Computed values

bromellite (BeO), B diffusing interstitially, path: the lowest for long-range travel, charge +3
functional: r²SCAN
remark: depends on the cell's size; not checked against measurements
Em(ΔV/V0 = -1.5%, hydrostatic strain): 1.967 eV
Em(ΔV/V0 = +1.5%, hydrostatic strain): 1.659 eV
migration barrier Em (ε_biaxial = -2%, (001) plane): 2.119 eV
migration barrier Em (ε_biaxial = +2%, (001) plane): 1.480 eV
Em under [100] uniaxial stress at -1% strain (most favourable orientation): 1.873 eV
Em under [100] uniaxial stress at +1% strain (most favourable orientation): 1.729 eV

theta-Al2O3 [C2/m, #12], Cr diffusing interstitially, path: the lowest for long-range travel along one line, charge 0
functional: r²SCAN
remark: a rival form or path lies close; the supercell may bias an open shell's anisotropy; not checked against measurements
Em(ΔV/V0 = -1.5%, hydrostatic strain): 0.084 eV
Em(ΔV/V0 = +1.5%, hydrostatic strain): 0.091 eV
migration barrier Em (ε_biaxial = -2%, (001) plane): 0.052 eV
migration barrier Em (ε_biaxial = +2%, (001) plane): 0.135 eV
migration barrier Em, uniaxially stressed along [100] to -1% strain: 0.087 eV
migration barrier Em, uniaxially stressed along [100] to +1% strain: 0.086 eV

zinc-blende ZnS [F-43m], Mg migration by the interstitial mechanism, path: the lowest for long-range travel, charge +2
functional: r²SCAN
remark: a rival form or path lies close; not checked against measurements
Em(ΔV/V0 = -1.5%, hydrostatic strain): 0.925 eV
Em(ΔV/V0 = +1.5%, hydrostatic strain): 0.886 eV
activation energy for migration in the most favorable orientation, (001) biaxial strain of -2%: 0.912 eV
activation energy for migration in the most favorable orientation, (001) biaxial strain of +2%: 0.864 eV
Em under [110] uniaxial stress at -1% strain (most favourable orientation): 0.893 eV
Em under [110] uniaxial stress at +1% strain (most favourable orientation): 0.880 eV

c-BN, La–vacancy pair moving on the B sublattice, path: the lowest for long-range travel, charge -3
functional: r²SCAN
remark: not checked against measurements
Em(ΔV/V0 = -1.5%, hydrostatic strain): 4.967 eV
Em(ΔV/V0 = +1.5%, hydrostatic strain): 4.947 eV
activation energy for migration in the most favorable orientation, (001) biaxial strain of -2%: 5.189 eV
activation energy for migration in the most favorable orientation, (001) biaxial strain of +2%: 4.919 eV
Em under [110] uniaxial stress at -1% strain (most favourable orientation): 5.118 eV
Em under [110] uniaxial stress at +1% strain (most favourable orientation): 4.883 eV